DFT results

When the aqueous cleavage of the Si-F bond of Si(OH)3-F by water (helped by NH3) (3 further explicit waters, etchant at 1 mol/L, associative path) is calculated with LC-ωPBE-D3(BJ)/SMD//B3LYP-D4 (remark: this method missed its lab check), the Gibbs energy change ΔG for forming the prereaction complex from the separated reactants at 25 °C is 14.7 kJ/mol, the Gibbs free energy of the first transition state (Si-O bond formation) relative to the separated reactants at 25 °C is 39.7 kJ/mol, the free-energy difference at 25 °C (first intermediate, an adduct, minus separated reactants) is 22.5 kJ/mol, the TS2 free energy referenced to the free reactants (H-transfer step, T = 25 °C) is 28.0 kJ/mol, the free energy of intermediate 2 (an adduct) with respect to the isolated reactants at 25 °C is 9.1 kJ/mol and the Gibbs free energy of TS3 (Si-F bond cleavage) relative to the separated reactants at 25 °C is 29.7 kJ/mol.